According to PET-OMAD-S (machine-learned potential), MgZn6S7 in R3m has a volume of 19.7 Å³ per atom.